Simulation summary

r2SCAN+rVV10 shifted to the HSE06 gap gives C7H13IO5 [#5] a lowest photon energy with direct absorption coefficient α_dir ≥ 1 μm⁻¹ of 5.01 eV, a calculated absorption onset energy minus bandgap of 0.10 eV, a lowest photon energy with direct absorption coefficient α_dir ≥ 10 μm⁻¹ of 5.06 eV, an α_dir(589 nm) of 0.00 per μm and a maximum theoretical PV efficiency for a 0.5-micrometer-thick absorber (direct absorption only) of 0.0 %.
r2SCAN+U shifted to the HSE06 gap predicts that Ca4ZnCoSi4O14 [#81] has a lowest photon energy with direct absorption coefficient α_dir ≥ 1 μm⁻¹ of 5.09 eV, a calculated absorption onset energy minus bandgap of 0.67 eV, a lowest photon energy with direct absorption coefficient α_dir ≥ 10 μm⁻¹ of 6.67 eV, an α_dir(589 nm) of 0.00 per μm and a maximum theoretical PV efficiency for a 0.5-micrometer-thick absorber (direct absorption only) of 0.0 %.
r2SCAN+U shifted to the HSE06 gap predicts that SrMg30FeO32 [P4/mmm] has a lowest photon energy with direct absorption coefficient α_dir ≥ 1 μm⁻¹ of 5.69 eV, a calculated absorption onset energy minus bandgap of 2.13 eV, a lowest photon energy with direct absorption coefficient α_dir ≥ 10 μm⁻¹ of 6.25 eV, an α_dir(589 nm) of 0.00 per μm and a maximum theoretical PV efficiency for a 0.5-micrometer-thick absorber (direct absorption only) of 0.0 %.
r2SCAN shifted to the HSE06 gap predicts that Li2Ba2TeO6 [#166] has a lowest photon energy with direct absorption coefficient α_dir ≥ 1 μm⁻¹ of 5.39 eV, a calculated absorption onset energy minus bandgap of 0.73 eV, a lowest photon energy with direct absorption coefficient α_dir ≥ 10 μm⁻¹ of 6.23 eV, an α_dir(589 nm) of 0.00 per μm and a maximum theoretical PV efficiency for a 0.5-micrometer-thick absorber (direct absorption only) of 0.0 %.